Computed values

When the reaction AlMe3 → AlMe2* + Me* (dissociative adsorption) on Ru(0001) with a 0.25 ML p(2×2) O overlayer in hcp hollow sites (surface cell area 1.01 nm²) is calculated with r2SCAN+rVV10 (remark: the saddle covers only a later part of the step), the Al-C distance at the transition state (a bond that the reaction breaks) is 2.54 Å and the lower bound on the transition state's imaginary frequency is 58 cm-1. When the reaction AlMe2(OiPr) → AlC4H10O* + CH3* (AlMe2(OiPr) = isopropoxodimethylaluminium) on pristine W(110) (1.13 nm² surface unit cell) is calculated with r2SCAN+rVV10 (remark: an unconfirmed saddle), the Al-C distance at the transition state (a bond that the reaction breaks) is 2.17 Å and the lower bound on the transition state's imaginary frequency is 46 cm-1.